Calculated properties

r²SCAN run on InP₃ (0001) surface (No. 166), terminated by In over 3 P finished: change in distance of the outermost In atoms from the slab midplane on relaxation = -0.79 Å
r²SCAN run on Ta₂Mo₂C₃ (001) surface (No. 12), terminated by Mo over C finished: change in distance of the outermost Mo atoms from the slab midplane on relaxation = -0.27 Å